Simulation summary

crystal & space group & functional & result \\
\hline
RbAuI₆ & #2 & r2SCAN+rVV10 & elastic stiffness C24 -0.7 GPa; elastic stiffness C25 -4.3 GPa; elastic stiffness C26 -3.3 GPa; elastic stiffness C34 -1.6 GPa; elastic stiffness C35 -2.9 GPa; elastic stiffness C36 3.3 GPa \\
MoPd₆Zn & #123 & DFT-r2SCAN & elastic stiffness C11 274 GPa; elastic stiffness C12 157 GPa; elastic stiffness C13 153 GPa; elastic stiffness C33 258 GPa; elastic stiffness C44 103 GPa; elastic stiffness C66 109 GPa \\
Pd₅GeP & #123 & DFT-r2SCAN & elastic stiffness C11 232 GPa; elastic stiffness C12 175 GPa; elastic stiffness C13 137 GPa; elastic stiffness C33 229 GPa; elastic stiffness C44 45.6 GPa; elastic stiffness C66 72.1 GPa \\
Co7Ge3 & C2/m & DFT-r2SCAN & elastic stiffness C46 -19.0 GPa \\
NaGeTaO₅ & #15 & DFT-r2SCAN & elastic stiffness C46 15.2 GPa \\
Cu₃CdTi₄O₁₂ & #204 & DFT-r2SCAN & elastic stiffness C11 410 GPa; elastic stiffness C12 143 GPa; elastic stiffness C44 98.8 GPa \\
KNaO & P4/nmm & DFT-r2SCAN & elastic stiffness C11 79.6 GPa; elastic stiffness C12 10.7 GPa; elastic stiffness C13 33.2 GPa; elastic stiffness C33 72.5 GPa; elastic stiffness C44 13.6 GPa; elastic stiffness C66 22.8 GPa \\
Sc₅Al & #65 & DFT-r2SCAN & elastic stiffness C11 95.8 GPa; elastic stiffness C12 43.7 GPa; elastic stiffness C13 46.7 GPa; elastic stiffness C22 101 GPa; elastic stiffness C23 45.6 GPa; elastic stiffness C33 93.1 GPa \\
LaPdAs & #194 & DFT-r2SCAN & elastic stiffness C11 183 GPa; elastic stiffness C12 96.6 GPa; elastic stiffness C13 56.6 GPa; elastic stiffness C33 131 GPa; elastic stiffness C44 37.1 GPa \\
Rh₂Ga₉ & #14 & DFT-r2SCAN & elastic stiffness C46 -3.0 GPa \\
Y₂Ag & #63 & DFT-r2SCAN & elastic stiffness C11 91.6 GPa; elastic stiffness C12 42.6 GPa; elastic stiffness C13 36.3 GPa; elastic stiffness C22 110 GPa; elastic stiffness C23 26.9 GPa; elastic stiffness C33 95.5 GPa \\
Mg₃IrPd₂Sn₃ & #189 & DFT-r2SCAN & elastic stiffness C11 154 GPa; elastic stiffness C12 94.6 GPa; elastic stiffness C13 70.7 GPa; elastic stiffness C33 112 GPa; elastic stiffness C44 13.5 GPa \\
C1b MnNiSb & - & DFT-r2SCAN & elastic stiffness C11 179 GPa; elastic stiffness C12 77.1 GPa; elastic stiffness C44 60.2 GPa \\
Sn₃(PO₄)F₃ & #146 & DFT-r2SCAN & elastic stiffness C11 32.3 GPa; elastic stiffness C12 6.4 GPa; elastic stiffness C13 7.3 GPa; elastic stiffness C33 62.1 GPa; elastic stiffness C44 15.1 GPa; elastic stiffness C14 5.0 GPa \\
GaVMo₃S₈ & #160 & DFT-r2SCAN & elastic stiffness C11 168 GPa; elastic stiffness C12 64.5 GPa; elastic stiffness C13 49.5 GPa; elastic stiffness C33 174 GPa; elastic stiffness C44 43.9 GPa; elastic stiffness C14 0.1 GPa \\
TaSe3 & P21/m & r2SCAN+rVV10 & elastic stiffness C44 36.7 GPa; elastic stiffness C55 26.0 GPa; elastic stiffness C66 19.7 GPa; elastic stiffness C15 3.1 GPa; elastic stiffness C25 5.2 GPa; elastic stiffness C35 15.9 GPa \\